DFT results

Within HSE06+D3, Be<sub>3</sub>I<sub>4</sub>Br<sub>2</sub> (Pna2<sub>1</sub>) is found to have a highest zone-centre vibrational wavenumber from HSE06, excluding the LO shift of 534 1/cm, a HSE06 intensity of the strongest IR band as a share of the total IR intensity of 21 %, a HSE06 I<sub>IR</sub> of the most intense line of 707 km/mol per formula unit and a volume-normalised total infrared band strength at the HSE06 level of 13.33 km/mol per Å³. Within r2SCAN meta-GGA, Ba<sub>5</sub>Bi<sub>6</sub>O<sub>18</sub> (R3) is found to have an E<sub>f</sub> of -1.82 eV/atom. A (221)-oriented surface of cubic ZrPt<sub>3</sub> was studied in r²SCAN+rVV10, where its workfunction equals 4.61 eV. Within HSE06 hybrid DFT, CdSb<sub>2</sub>Br<sub>2</sub> (R-3m) is found to have a calculated bandgap of 1.31 eV. Within Boltzmann equation in PET-MAD, on a structure that the potential relaxed and DFT didn't, NaAl2GeAs (P3m1) (temperature: 300) is found to have a direction-averaged lattice thermal conductivity at 300 K from the phonon BTE with a machine-learning interatomic potential of 5.22 W/m-K, a highest principal lattice thermal conductivity at 300 K from the Peierls–Boltzmann equation with a machine-learned force field of 7.00 W/m-K, a LTC in the most thermally resistive direction at 300 K from the phonon Boltzmann equation with MLIP force constants of 1.67 W/m-K, a highest-to-lowest directional ratio of lattice thermal conductivity κ<sub>l</sub> at 300 K obtained by solving the BTE with a machine learning potential (MLP) of 4.20, an isotopically pure mean κ<sub>L</sub> at 300 K (MLIP, BTE) of 5.31 W/m-K and a MLIP-BTE average phonon linewidth normalized by frequency at 300 K of 1.77 %. Within r2SCAN meta-GGA, NaCoGe<sub>2</sub>O<sub>6</sub> (P-31m) (temperature: 300) is found to have a lattice thermal conductivity κ<sub>L</sub> in the c direction at 300 K from the phonon BTE with the r2SCAN functional of 1.75 W/m-K. Within r²SCAN, for the best-conducting or the mean polarisation, Mg<sub>5</sub>SiSb (P4/mmm) is found to have a lowest plasmon energy (best-conducting or mean polarization) of 13.18 eV. Within r2SCAN meta-GGA, a (0001)-oriented surface of SrMg<sub>2</sub>N<sub>2</sub> (P-3m1) is found to have a γ<sub>surf</sub> of 1.06 J/m^2. MnS (P6<sub>3</sub>/mmc) was studied in r2SCAN meta-GGA, where its G-modulus equals 41 GPa and its Young's modulus E equals 105 GPa. ZnGa<sub>2</sub>ZrN<sub>4</sub> (I-42m) (temperature: 300) was studied in Boltzmann equation in PET-MAD, on a structure that the potential relaxed and DFT didn't, where its fractional contribution of the wave-like channel to κ<sub>ph</sub> at T = 300 K from the BTE using a machine-learning potential (MLP) equals 0.35 %, its MLIP-BTE ratio of four-phonon to total scattering for heat-conducting modes at T = 300 K equals 3.8 %, its Λ<sub>50</sub> at 300 K (phonon BTE, MLIP) equals 143.2 nm, its lattice thermal conductivity along the a axis at 300 K from the Boltzmann transport equation with a machine learning interatomic potential equals 62.43 W/m-K, its κ<sub>lat</sub> along the b axis at 300 K from the phonon Boltzmann equation with a machine-learned potential equals 62.43 W/m-K and its c-axis κ<sub>lat</sub> at 300 K from Boltzmann transport with a machine-learned force field equals 58.63 W/m-K. Ca<sub>6</sub>Ti<sub>3</sub>Ta<sub>5</sub>N<sub>14</sub> (P-3m1) was studied in r2SCAN meta-GGA, where its volumetric mass density equals 7.62 g/cm^3, its formation energy ΔE<sub>cp</sub> relative to the most competing phases equals 43 meV per atom, its crystal binding energy relative to isolated atoms equals 6.28 eV/atom and its Fermi-level density of states equals 0.29 per eV per atom. Within DFT (PBEsol), InSnF<sub>6</sub> (R-3) is found to have a volumetric mass density of 3.97 g/cm^3, a formation energy ΔE<sub>cp</sub> relative to the most competing phases of 80 meV per atom and a Fermi-level density of states of 0.17 per eV per atom. CaMg<sub>5</sub>Bi<sub>4</sub> (P-3m1) was studied in r²SCAN+rVV10, where its V/N equals 28.6 Å³/atom. Within r2SCAN meta-GGA, Mg<sub>3</sub>B<sub>5</sub>C (P-6m2) is found to have an E<sub>f</sub> of -0.13 eV/atom. NaAlSi<sub>6</sub>O(CN<sub>2</sub>)<sub>4</sub>N<sub>6</sub> (P2<sub>1</sub>) was studied in PBE0, where its E<sub>f</sub> equals -0.83 eV/atom. Hf4NiSi (I422) was studied in a learned potential, harmonic, on a structure that the potential relaxed and DFT didn't, where its lowest zone-center optical phonon frequency (MLIP, imaginary shown as negative) equals 70 1/cm, its MLIP highest zone-center phonon frequency without the non-analytical correction equals 347 1/cm, its minimum phonon frequency over cell-doubling q-points with a machine-learned interatomic potential (negative values denote imaginary frequencies) equals 53 1/cm, its wavenumber of the largest imaginary mode from a machine-learned force field (written as negative, 0 if absent) equals 0 1/cm, its maximum phonon frequency (machine-learning potential) equals 347 1/cm and its first moment of the normalised phonon DOS from a machine-learned potential equals 148 1/cm.